DFT results

Li2SrCaCu2Si2S8 (P1) by r²SCAN => maximum shear piezoelectric coefficient 59.3 pC/N, largest squared coupling factor of the thickness-shear mode 18.8 %, thin-film sensor figure of merit (FOM) under substrate clamping 8.9 GV/m